Crystal	Symmetry	Case	Theory	Remark	Enthalpy relative to the rocksalt structure [meV/atom]
LiF	F-43m	at 6 GPa	PBE	doubtful: it includes the strain energy of another functional's geometry	73.07
alpha-GeS	Pnma	at 2 GPa	PBE	doubtful: it includes the strain energy of another functional's geometry	-30.51
VN	P63mc	at 9 GPa	r2SCAN	doubtful: it includes the strain energy of another functional's geometry	273.5
TaC (tantalum carbide)	F-43m, No. 216	P = 3 GPa	PW91	doubtful: it includes the strain energy of another functional's geometry	556.3